Calculated properties

[HSE12] SnSi3 (space group P2/m): computed smallest direct gap = 0.823 eV
[mBJ] BiIn2SbS6 (space group Pmn21), (100) biaxial strain, ε = +1.5%: computed smallest direct gap = 2.393 eV
[MN12-SX] Sr2Ca2Bi2S (space group I4/mmm), -4.5% uniaxial strain along [001]: computed smallest direct gap = 1.559 eV
[HSE06] indium gallium arsenide In2Ga5As7 (space group R3m): computed smallest direct gap = 0.638 eV, hole mass (harmonic mean over directions) = 0.150 m_e
[r2SCANh] InAgTe2O8 (space group C2/m), (001) biaxial strain, ε = +1.5%: computed smallest direct gap = 1.337 eV, energy relative to the unstrained cell = 1.369 meV/atom, mean in-plane stress, positive in tension = 1.060 GPa
[HSE12s] Al2AsBi (space group I-42d): computed smallest direct gap = 1.390 eV
[SCAN] lanthanum sulfofluoride (space group P-6m2): computed smallest direct gap = 2.038 eV [experimental value: LaSF (tetragonal, PbFCl type, P4/nmm): optical gap = 3.0 eV (diffuse reflectance)]
[GW (G0W0@PBE)] wurtzite cadmium(II) selenide, pressurized to 8 GPa: computed smallest direct gap = 1.535 eV [experimental value: CdSe (hexagonal, P63mc) at ambient pressure: band gap = 1.7 eV]
[M08-HX] PbIn2Cl2Br2 (space group C2/m): computed smallest direct gap = 4.337 eV
[r²SCAN] strontium calcium indium arsenide SrCa2In2As4 (space group C2/m): computed smallest direct gap = 0.916 eV
[N12] scandium indium yttrium nitride Sc3InY2N6 (space group Pmmm): computed smallest direct gap = 0.388 eV
[r2SCANh+SOC] Sn2Ge2SSe3 (space group Pm), (001) biaxial strain, ε = +2%: computed smallest direct gap = 1.642 eV